Simulation summary

With HSE06 on r2SCAN geometries, we obtain for an O atom (bonded to 1 In and 2 Ga; to 1 In, 2 Ga and 1 Zn without the defect; 3.97 Å from the defect) at interstitial H (charge -1; as a hydroxyl; nearest metals Ga at 2.2 Å, Zn at 2.4 Å, Ga at 2.4 Å, In at 2.9 Å and Ga at 3.0 Å) in amorphous InGaZnO4 (remark: such values missed their lab check; a learned potential made the glass; metals trap two of the electrons, and in HSE06 such forms are almost never as stable as charge +1; includes a lasting rearrangement of the glass) a ¹⁷O quadrupole coupling constant (C_Q) of 5.42 MHz.